1. amorphous SiO2 surface with 4.1 fluorine atoms per square nanometer, etch step (*O)3SiF + HF(g) + H2O(g) → (*O)2SiF2 + *OH + H2O(g) (HF breaking the Si-O back bond, with H2O as the proton's relay), Si site with initial bond lengths Si-F 1.56 Å and Si-O 1.61, 1.62, 1.64 Å, breaking the 1.64 Å bond, 1.45 nm² cell: rev-vdW-DF2//r2SCAN+rVV10 (remark: not checked against measurements; one patch of a glass that a learned potential made; one site of one small amorphous model; the surface is metastable, as it has a lower form) coadsorption energy E_coads of both reactant molecules (negative = bound) -1.00 eV, overall reaction energy (isolated reactants to isolated products) -1.17 eV, reaction energy from separated reactants to separated products at the most favorable site found -1.28 eV, energy of reaction from infinitely separated reactants to surface-bound products prior to desorption -1.77 eV, desorption energy of the gas-phase product 0.60 eV